Simulation summary

Task: estimate the LDA result for the Ruddlesden-Popper form of Ca₂TiO₄ (stress-free, space group Pbca, the ideal Ruddlesden-Popper cell's axes a ≤ b, single domain at 0 K and fixed strain) (remark: the same calculation in r2SCAN+rVV10 missed its lab check).
Answer: static k-value in the a direction 63.8, static relative permittivity along the b axis 63.8 and static permittivity ε_c 17.5